Q: What does r²SCAN give for monoclinic ZnGaAl3 intermetallic (P2_1/m)?
A: The mean Bader basin volume (Zn) is 18.0 Å³, the mean Bader basin volume (Ga) is 20.1 Å³ and the mean Bader basin volume (Al) is 14.6 Å³.